Crystal & System & Method & Remark & Result \\
\hline
Ir(111)-(2×2) with 0.25 ML of O in fcc sites & Co atom (bonded to 3 C and N, and to 2 Ir of the surface) of intact adsorbed Co(CO)3(NO), θ = 0.98 nm⁻² & r²SCAN+rVV10 & partly dissociated, with a bond stretched by over 18%; at best metastable, as a reacted form is lower & shortest bond length Co-C 1.77 Å; longest bond length Co-C 1.92 Å; bond length Co-N 1.95 Å; shortest bond length Co-Ir (to the surface) 2.52 Å; longest bond length Co-Ir (to the surface) 2.59 Å; height above the adsorbate-free surface's top heavy atom 1.0 Å \\
bare (111)-oriented aluminum surface & Co atom (bonded to 4 C, and to 3 Al of the surface) of intact adsorbed CoCp(CO)2, θ = 0.91 nm⁻² & r²SCAN+rVV10 & partly dissociated, with a bond stretched by over 18% & shortest bond length Co-C 1.74 Å; longest bond length Co-C 2.33 Å; shortest bond length Co-Al (to the surface) 2.42 Å; longest bond length Co-Al (to the surface) 2.46 Å; height above the adsorbate-free surface's top heavy atom 2.0 Å \\